Simulation summary

| compound | system | method | remark | binding energy Eb of the nitrogen 1s level with respect to the vacuum level of the surface without adsorbates (calibrated to one measured line) [eV] | N 1s core-level shift with respect to the substrate line [eV] |
|---|---|---|---|---|---|
| beta-Si3N4 (0001) (clean surface) | surface N atom (bonded to 2 Si, and to Si of the adsorbate; 0.3 Å below the adsorbate-free surface's top heavy atom) beside reacted SiH3(NMe2) (split into C2H8NSi (on N and Si) and H (on Si)), surface concentration Γ = 0.67 nm⁻² | HSE06 ΔSCF on r²SCAN+rVV10 geometries | its lab check passed, but had no case like this; the surface is metastable, as it has a lower form; other products may be lower | 403.47 | 0.81 |